At the PBE level, P substituting for S in CdZnSSe (R3m) (25% P) shows an a-axis lattice constant of 4.076 angstrom, a c lattice constant of 20.52 angstrom, an average of the 4 shortest interatomic distances from the doping site of 2.400 angstrom and a per-atom volume change ΔV/V0 of -0.529 %. According to PBE, Cd on the Au site (site 3 of 3) in AgCuAu3Sn3 (Pm) (16.7% Cd doping) has an a-axis lattice constant of 5.532 angstrom, a lattice constant b of 4.383 angstrom, a c lattice constant of 7.378 angstrom, an average of the 8 shortest interatomic distances from the doping site of 2.907 angstrom and a per-atom volume change ΔV/V0 of 1.628 %. According to PBEsol, Ag6ZnSn (Pmm2) has an a-axis lattice constant of 4.674 angstrom, a lattice constant b of 5.827 angstrom and a c lattice constant of 5.012 angstrom. At the PBE level, ferrite (elemental iron) shows an a-axis lattice constant of 2.829 angstrom, a density of 8.189 g/cm3, an average nearest-neighbor distance of 2.450 angstrom and a mean bond length at the Fe site for 8-fold coordination of 2.450 angstrom. When it is measured, a = 2.866 Å (bcc, ferrite phase in carbon steel) and the density is 7870 kg/m³ (at STP).